DFT results

compound & system & theory & remark & result \\
\hline
clean (100) surface of TiN & reaction MoOF4 → MoOF3* + F* at a full inhibitor layer of acetylacetone (enol) (bound by Hacac → C5H7O2* + ½ H2; 3.4 per nm²), less one molecule per cell,, cell footprint 1.78 nm² & r²SCAN+rVV10 & not checked against measurements & barrier height measured from the adsorbed state 0.09 eV \\
amorphous SiO$_2$ with 4.1 OH/nm² & reaction O-H* + O-BCl2* → (O)2BCl* + HCl (later ligand exchange; following O-H* + BCl3 → O-BCl2* + HCl; the grafted B is bonded to one O and one OH of the surface), cell cross-section 1.45 nm² parallel to the surface & ωB97M-V//r²SCAN+rVV10 & r2SCAN+rVV10 missed its lab check on barriers; one patch of a glass that a learned potential made & reaction barrier 0.64 eV; reverse reaction barrier relative to the adsorbed product state 0.94 eV \\
bare copper(111) & reaction Si(nPr)Cl3 → Si(nPr)Cl2* + Cl* (Si(nPr)Cl3 = trichloro(propyl)silane), cell footprint 0.88 nm² & optB88-vdW//r²SCAN+rVV10 & r2SCAN+rVV10 missed its lab check on barriers & barrier height measured from the adsorbed state 0.97 eV; transition-state energy relative to the separated reactants 0.23 eV \\
H-passivated Si(001)-(2×1) with one C atom immediately below the reaction site & reaction SiH4(g) + H* → SiH3* + H2(g) (exchange with a surface group; the molecule's Si atom gives one of its own H atoms to the leaving group, and takes the surface's) at a surface Si atom, cell cross-section 2.36 nm² parallel to the surface & HSE06-D3(BJ)//r²SCAN+rVV10 & not checked against measurements & ΔE‡ (from the adsorbed state) 2.40 eV; transition-state energy relative to the separated reactants 2.09 eV; reverse reaction barrier relative to the adsorbed product state 2.39 eV; overall barrier height, largest energy difference between any state and a later, higher one, counting desorption 2.40 eV \\
Si(110), with one F on each top Si atom & etch step (*Si)(*SiF)2SiF + H2O(g) → (*Si)(*SiF)SiF(OH) + *SiHF (H2O breaking the Si-Si chain bond), 1.25 nm² cell & HSE06-D3(BJ)//r²SCAN+rVV10 with a CCSD(T) cluster correction & r2SCAN+rVV10 missed its lab check on barriers & barrier height ΔE‡ above the adsorbed pre-reaction complex 3.32 eV; transition-state energy relative to the separated reactants 3.01 eV; reverse barrier height 3.13 eV \\
amorphous Si$_3$N$_4$ with surface densities of 4.3 NH$_2$ and 4.3 NH per nm² & reaction N-H* + SiH3(nBu) → N-SiH2(nBu)* + H2 (SiH3(nBu) = butylsilane), cell footprint 1.16 nm² & ωB97M-V//r²SCAN+rVV10 & r2SCAN+rVV10 missed its lab check on barriers; its edge-sharing tetrahedra may be unusually reactive; one patch of a glass that a learned potential made; the slab has a lower form & barrier height measured from the adsorbed state 1.72 eV; transition-state energy relative to the separated reactants 0.95 eV \\
clean germanium (001) surface with a 2×1 reconstruction & reaction SiH3Cl(g) → SiH2Cl* + H* (dissociative adsorption) at the two atoms of one dimer (bare Ge and bare Ge), cell cross-section 2.56 nm² parallel to the surface & rev-vdW-DF2//r²SCAN+rVV10 & r2SCAN+rVV10 missed its lab check on barriers & ΔE‡ (from the adsorbed state) 0.54 eV; transition-state energy relative to the separated reactants 0.24 eV; activation energy of the reverse reaction 1.51 eV; overall reaction barrier, maximum energy rise from any state to a subsequent state 0.54 eV \\
HfSiO$_4$ (amorphous) & reaction Si-O + H2O → Si-OH + H-O of one molecule with one Si-O bond, mean value for 3 representative bonds & r²SCAN+rVV10 & barely checked against measurements; a learned potential made the glass; probably about 0.2 eV too low, to judge by coupled cluster on molecules; the search is unsure in glasses with a metal; at some sites the attacked bond doesn't fully break; at some sites it includes the molecule's move from another atom, where it may react more easily & activation energy relative to the molecule's lowest-energy state next to the bond 1.89 eV \\